Calculations on HgS6Zn5 (P1, no. 1) with r2SCAN+D3(BJ) (remark: doubtful: the cell and its end members may not have kept one structure) yield an energy of mixing from HgS and ZnS in the P3221 structure of 29.73 meV/atom.